First-principles data

In the lab, SiO2 (hexagonal quartz-like) shows a density of 2.65 g/cm³. When SiO2 (space group I41/amd) is calculated with DFT-PBE, the length of lattice vector a is 3.525 angstrom, the c is 8.534 angstrom, the mass density is 3.763 g/cm^3 and the average nearest-neighbor distance ⟨dNN⟩ is 1.773 angstrom.
When TaSi3C2Ge2 (space group P3m1) (at 4 GPa) is calculated with DFT-PBE, the length of lattice vector a is 3.074 angstrom, the c is 13.82 angstrom, the mass density is 6.381 g/cm^3 and the average nearest-neighbor distance ⟨dNN⟩ is 2.114 angstrom.
We ran DFT-PBE on Mo1 N6 W5 (space group Pmm2, no. 25) and found that its length of lattice vector a is 2.866 angstrom, its b is 8.723 angstrom, its c is 4.983 angstrom, its mass density is 14.65 g/cm^3, its average nearest-neighbor distance ⟨dNN⟩ is 2.171 angstrom and its shortest center-to-vertex distance in the Mo coordination polyhedron is 2.227 angstrom.
Measurements on unstrained TiC (face-centred cubic, Fm-3m) find a density of 4.93 g/cm³ (298 K). Measurements on unstrained TiC (fcc, Fm-3m) find a = 4.33 Å. When rocksalt TiC (space group Fm-3m, no. 225) (+2% biaxial strain in the (111) plane) is calculated with DFT-PBEsol, the length of lattice vector a is 4.335 angstrom, the mass density is 4.887 g/cm^3, the average nearest-neighbor distance ⟨dNN⟩ is 2.167 angstrom, the shortest center-to-vertex distance in the Ti coordination polyhedron is 2.167 angstrom, the longest Ti bond length in the first coordination shell is 2.167 angstrom and the relative change in the (111) interplanar spacing is -1.246 %.
We ran DFT-PBEsol on Ba1 O6 Sr1 Ti2 (space group R3m, no. 160) (-2% biaxial strain in the (0001) plane) and found that its length of lattice vector a is 5.462 angstrom, its c is 13.82 angstrom, its mass density is 5.814 g/cm^3, its average nearest-neighbor distance ⟨dNN⟩ is 2.072 angstrom and its relative change in the (0001) interplanar spacing is 1.013 %.
We ran DFT-PBEsol on CoPd3Si4 (space group Pm) and found that its length of lattice vector a is 5.468 angstrom, its b is 3.341 angstrom, its c is 6.002 angstrom, its mass density is 7.430 g/cm^3, its average nearest-neighbor distance ⟨dNN⟩ is 2.352 angstrom and its conventional unit cell angle β is 90.34 deg.
When Ge1 Ni1 Pd1 Si1 (space group Pm, no. 6) is calculated with DFT (LDA), the length of lattice vector a is 5.417 angstrom, the b is 3.401 angstrom, the c is 5.880 angstrom, the mass density is 8.151 g/cm^3, the average nearest-neighbor distance ⟨dNN⟩ is 2.338 angstrom and the conventional unit cell angle β is 90.42 deg.
We ran DFT (LDA) on As2 Ga3 P1 (space group P3m1, no. 156) and found that its length of lattice vector a is 3.917 angstrom, its c is 9.599 angstrom, its mass density is 5.077 g/cm^3 and its average nearest-neighbor distance ⟨dNN⟩ is 2.381 angstrom.